Crystal	System	Functional	Remark	Quadrupole coupling C_Q of ¹⁷O [MHz]
am-InGaZnO₄	O atom (bonded to 1 In, 1 Ga and 1 Zn at 1.81 to 2.13 Å), non-defective cell, melt-quench realization 4	r²SCAN with semicore states	such values missed their lab check; a learned potential made the glass	4.01